Task: estimate the PBEsol result for Cd2Hg2S3Te in Pc.
Answer: shear modulus (Hill average) 15.34 GPa, Young's modulus (Hill average) 42.08 GPa, highest zone-centre vibration of the computed cell 280.4 cm⁻¹, energy of mixing from Hg4S3Te and Cd4S3Te in the Pmn21 structure 3.879 meV/atom, Poisson's ratio (Hill average) 0.371 and longitudinal speed of sound in a polycrystal 3.391 km/s

Q: What does MACE-MPA-0 (machine-learned potential) give for RbK3In4Pb2Sn2 in No. 107?
A: The shear modulus (Hill average) is 8.05 GPa, the Young's modulus (Hill average) is 20.59 GPa, the highest zone-centre vibration of the computed cell is 113.1 cm⁻¹, the energy of mixing from Rb2In2PbSn and K2In2PbSn in the P4mm structure is -0.647 meV/atom, the Poisson's ratio (Hill average) is 0.279 and the longitudinal speed of sound in a polycrystal is 2.296 km/s.

Task: estimate the HSE06 result for Sc2Fe3Ir in R-3m (remark: doubtful).
Answer: shear modulus (Hill average) 78.67 GPa, Young's modulus (Hill average) 197.0 GPa, elastic constant C11 222.7 GPa, elastic constant C12 79.70 GPa, elastic constant C13 83.38 GPa and elastic constant C33 256.0 GPa

Q: What does PBEsol give for B5PAs2Sb2 in No. 44?
A: The shear modulus (Hill average) is 110.7 GPa, the Young's modulus (Hill average) is 258.0 GPa, the Poisson's ratio (Hill average) is 0.165, the Vickers hardness (empirical estimate) is 16.72 GPa and the longitudinal speed of sound in a polycrystal is 7.154 km/s.